At the r2SCAN level, an O atom (bonded to 1 Ga and 2 Zn; 3.23 Å from the defect) at an O vacancy (charge 0; the missing O was bonded to 1 Ga and 2 Zn; nearest metals Ga at 1.5 Å, Zn at 1.6 Å, Zn at 1.8 Å, Zn at 2.9 Å and Zn at 3.8 Å) in Ga-Zn-O in the amorphous phase (Ga:Zn at. ratio 1:1) (remark: such values missed their lab check; a learned potential made the glass) shows a NQCC C_Q for ¹⁷O of 3.91 MHz and an asymmetry parameter of the nuclear quadrupole interaction of 0.48.
At the r2SCAN level, a Ga atom (bonded to 4 O; 3.77 Å from the defect) at an O vacancy with one H 2.6 Å away (charge -1; as H on metal; the missing O was bonded to 1 In and 2 Ga; the metals nearest to the vacant site are Ga at 1.4 Å, In at 1.9 Å, Ga at 2.1 Å, Zn at 3.1 Å and Ga at 3.4 Å) in amorphous In-Ga-Zn oxide (In:Ga:Zn = 1:4:1) (remark: such values missed their lab check; a learned potential made the glass; metals trap two of the electrons, and in HSE06 such forms are almost never as stable as charge +1; the sign means little, as η is near 1) shows a C_Q (e²qQ/h) of ⁷¹Ga of -19.0 MHz and an asymmetry parameter of the nuclear quadrupole interaction of 0.92.
According to PBE0-D3(BJ)/SMD//B3LYP-D4 with no outer waters, the aqueous conversion of [Ba(HO2)(OH)(H2O)6] (distorted square antiprismatic, singlet, ligand bound by 1 OH, protonated at coordinated O) to [Ba(HO2)(OH)(H2O)5] (dodecahedral, singlet, ligand bound by 1 O and 1 OH, protonated at coordinated O) (balanced by liquid water; ligand, in any protonation state: peroxide) (remark: not checked against measurements) has a Gibbs energy change under standard-state conditions at 25 °C of -7.5 kJ mol⁻¹.
At the r2SCAN+rVV10 level, the ligand transfer Cl* + HI → I* + HCl, which hands I to a top Hf atom (originally bonded to 4 O and 3 Cl) on Cl-terminated m-HfO$_{2}$($\bar{1}$11) (9.2 Cl nm⁻²) (surface area of 1.31 nm² per cell) (remark: includes the strain of a crowded layer; the saddle may be that of another motion) shows a zero-point energy contribution to the activation energy from the adsorbed state of 0.03 eV and a zero-point energy correction to the transition-state energy, relative to the separated reactants of 0.06 eV.
At the HSE06 on r2SCAN geometries level, an O atom (of a hydroxyl; neighbours Zn at 1.93 Å (which has 4 O), Zn at 1.97 Å (3 O); H at 0.971 Å; 0.97 Å from the defect) at interstitial H (charge -1; as a hydroxyl; nearest metals Zn at 2.4 Å, Zn at 2.5 Å, Zn at 2.6 Å, Zn at 2.6 Å and Ga at 3.2 Å) in Ga-Zn-O in the amorphous phase (Ga:Zn at. ratio 1:2) (remark: such values missed their lab check; a learned potential made the glass; metals trap two of the electrons, and in HSE06 such forms are almost never as stable as charge +1; includes a lasting rearrangement of the glass) shows a NQCC C_Q for ¹⁷O of -6.76 MHz and an asymmetry parameter of the nuclear quadrupole interaction of 0.36.
At the r2SCAN+rVV10 level, polar orthorhombic ZrO$_{2}$ (space group Pca2_1) with 6.25% of the cations replaced by Ca and 6.25% by Mo (stress-free, single Zr$_{28}$Ca$_{2}$Mo$_{2}$O$_{64}$ special quasirandom structure, collective polarization reversal through the nonpolar tetragonal intermediate) (remark: this method missed its lab check; probably an upper bound; real films switch at far lower fields) shows a homogeneous-switching coercive field from the path's steepest slope, forward of 8.7 MV/cm and an intrinsic coercive field from max. dE/dP along the path, backward switching of 9.7 MV/cm.
At the r2SCAN level, the Cd$_{\mathrm{N}}$ defect in Ti$_{2}$AlN in P6$_{3}$/mmc, hexagonal shows a q$_{Bader}$(Cd) of -1.02 e, a Cd magnetic moment of 0 μ_B, a relaxation volume of 25.6 Å³, a closest Cd-Ti contact of 2.43 Å and a closest Cd-N contact of 3.02 Å.
According to harmonic transition-state theory on optB88-vdW//rev-vdW-DF2, the reaction N2O* → NO* + N* on Rh(111) precovered with 9.9 O per nm² (1.01 nm² cell) (remark: the same calculation in rev-vdW-DF2 missed its lab check on clean surfaces' barriers; the barrier may be far too high, as the path may not begin at the reactant's lowest pose; the layer rearranges into a higher form than its reference, and a lower one may exist; the search may have missed a lower arrangement of the layer; the saddle is mainly another motion than the bond's breaking) has a log10(k$_{f}$/s⁻¹) at 200 °C of -4.9, a log10(k$_{f}$/s⁻¹) at 300 °C of -2.2, a log10(k$_{f}$/s⁻¹) at 400 °C of -0.3 and a base-10 logarithm of the reaction probability per incident gas molecule at 300 °C, if not blocked by the layer of -14.0.
At the HSE06 level, oxygen occupying an arsenic lattice site near the interface of Al$_{2}$O$_{3}$ on As-terminated In$_{0.5}$Ga$_{0.5}$As(001) (9.4 Å into the In0.5Ga0.5As from interface 2, the lower As-terminated (001) face of In0.5Ga0.5As against Al2O3, at a site bonded to 2 Ga + 2 In) (remark: one site in one model) shows a net spin polarization N↑ − N↓ in charge state +1 of 0.00 μ_B, a minimum bond length at the O atom (O–Ga bond), charge state +1 of 1.930 Å and an IAO partial charge on O (charge state +1) of -0.78 e.
According to r2SCAN, H interstitial in amorphous In-Ga-Mg-O (In:Ga:Mg = 1:1:1) (site average, O bonded to 3×In + 1×Mg) (remark: a learned potential made the glass; not checked against measurements) has a relative site energy versus the average O site (q = +1) of -0.06 eV.
According to RPBE, Zr at the Rh(111)‖3C-SiC(111) coincidence interface, SiC being Si-terminated (one solute per 0.75 nm² of interface, lattice-matched at 4:3 surface cells with a 30° twist, mismatch strain of 0.7% and 0.7% taken up by SiC) (remark: not checked against measurements; an idealized interface, with no sites tried inside the SiC) has a lowest segregation energy, referenced to a substitutional site in bulk Rh (negative values favour segregation) of -0.27 eV.
According to rev-vdW-DF2, an ordered monolayer of the thiol C11H22S (R-SH → RS* + ½ H2, R = undec-10-enyl) on bare Co(0001) (5.44 molecules per nm², 2 per cell) (remark: this kind of calculation missed its lab check; such tilts were far too large) has an average angle between the molecular tails and the surface normal of 13 °.
According to optB88-vdW//rev-vdW-DF2, SiH$_{3}$SiH$_{2}$* on Cl-precovered Ru(0001), 5.9 Cl nm⁻² (in-plane cell area 1.02 nm²) (remark: the same calculation in rev-vdW-DF2 missed its lab check on clean surfaces; an adsorbate has partly split; an adsorbed state may be short-lived) has a ΔE$_{ads}$ relative to the clean surface (positive = weaker adsorption) of 1.66 eV.
According to optB88-vdW//rev-vdW-DF2, Ti(CH$_{3}$)Cl$_{3}$* → Ti(CH$_{3}$)Cl$_{2}$* + Cl* on Si-terminated C54-TiSi$_{2}$(111) with 17.6 Ti/nm² preadsorbed (in-plane cell area 1.36 nm²) (remark: the same calculation in rev-vdW-DF2 missed its lab check on clean surfaces' barriers; the program warned about an electronic state; it may split as it lands) has an energy barrier for the surface reaction from the adsorbed initial state of 0.18 eV.
According to r2SCAN, germanium in P6$_{3}$/mmc, hexagonal (hexagonal-diamond structure, in tension along [0001], other stresses relaxed) (remark: this method missed its lab check) has an ideal tensile strength (first maximum of the true stress) of 14.6 GPa and a normalised ideal strength σ$_{id}$/E of 0.085.
At the rev-vdW-DF2 level, the reaction Sc(Me-amd)3* → Sc(CH3NC(CH3)NCH2)(Me-amd)2* + H* on Al/Sc-terminated Al3Sc(111) precovered with 2.5 CH3CH(CH2)CH3 per nm² (2.03 nm² cell, Me-amd: N,N'-dimethylacetamidinate) (remark: this method missed its lab check on clean surfaces' barriers) shows an energy barrier for the surface reaction from the adsorbed initial state of 0.95 eV, an energy of the activated complex relative to the reactant in the gas phase of -0.91 eV and a transition-state destabilisation relative to the clean surface, both energies referenced to the gas (positive = less stable) of 0.78 eV.
According to HSE06 on r2SCAN geometries, an O atom (bonded to 1 In, 2 Ga and 1 Zn; 2.51 Å from the defect) at an O vacancy (charge +2; the missing O was bonded to 2 In and 2 Ga; nearest metals In at 2.2 Å, Ga at 2.3 Å, Ga at 2.4 Å, In at 2.7 Å and Ga at 3.3 Å) in amorphous InGaZnO$_{4}$ (remark: such values missed their lab check; a learned potential made the glass) has a NQCC C_Q for ¹⁷O of -3.70 MHz.
According to ωB97M-V//ωB97X-D3(BJ), the encounter complex for gas-phase conversion of WH$_{2}$(O)F$_{2}$ and SiH$_{4}$ into WH$_{3}$(O)F and SiH$_{3}$F by ligand exchange (S = 0) (remark: not checked against measurements) has an enthalpy change from the free reactants at 298 K of -7.1 kJ mol⁻¹.
At the r2SCAN molecular dynamics level, the recoil ejection of N from the surface of (110) surface of molybdenum, initially bare, with 3.6 nitrogen atoms added per square nanometer (momentum imparted along the outward normal to the topmost atom, N, held to the surface by 3 N-Mo bonds, 0.84 nm² surface cell at 0 K) (remark: this method missed its lab check on differences between elements' cohesive energies) shows a min. recoil energy required for ejection of 7.11 eV and a recoil threshold in units of the frozen-atom removal energy of 1.03.
At the RPBE level, Hf at the coincidence interface of Mo(110) with Ta-terminated WC-type TaN(0001) (one solute atom per 1.05 nm², matched at 15:14 surface cells, rotated by 0.4°, TaN strained by 1.4% and -0.7%) (remark: not checked against measurements; an idealized interface, with no sites tried inside the TaN) shows a lowest segregation energy, referenced to a substitutional site in bulk Mo (negative values favour segregation) of 0.10 eV.
At the PBEsol level, the band of the Mo-N stretch of NH2 bonded to Mo (one mode per cell) at the reacting site after the step N-MoF5* + NH3 → N-MoF4(NH2)* + HF (earlier: MoF6 binds at N-H and loses F as HF; one surface proton had also moved) on NH$_{2}$/NH-terminated β-Si$_{3}$N$_{4}$(0001) (6.0 NH$_{2}$ nm⁻², 6.0 NH nm⁻²) (in-plane cell area of 1.5 nm²) (remark: not checked against measurements; the product may have lower forms) shows an IR intensity per cell from the dynamic dipole normal to the surface of 29 km/mol.
According to HSE06 on r2SCAN+rVV10 geometries, (Ca, W):Hf$_{0.5}$Zr$_{0.5}$O$_{2}$, antipolar orthorhombic Pbca, Ca/(all cations) = 3.12%, W/(all cations) = 3.12% (no applied stress, one SQS realization with cell contents Hf$_{15}$Zr$_{15}$CaWO$_{64}$) (remark: not checked against measurements) has a computed bandgap energy (counting any defect levels) of 3.94 eV.
At the r2SCAN+rVV10 on rev-vdW-DF2 geometries level, an ordered monolayer of the alcohol C18H38O (R-OH → RO* + ½ H2, R = octadecyl) on bare NiAl(110) (remark: not checked against measurements; a small difference, which magnifies errors) shows a differential reaction energy per molecule from 3.46 to 4.33 molecules/nm² (negative = favorable) of -2.9 eV.
According to HSE06, F on O's site next to F on O's site in MgO in Fm-3m (charge +1, spin 1/2, about D2h symmetry, nucleus: Mg with 5 O at 2.04 to 2.10 Å and 1 F at 2.19 Å, 3.09 Å from the atom with the most spin, mean of 4 alike) (remark: this charge is never the stable one; the isotropic part lacks core polarization) has a ²⁵Mg isotropic hyperfine coupling constant of -10.5 MHz and a b(²⁵Mg) = (A∥ − a)/2 of -0.34 MHz.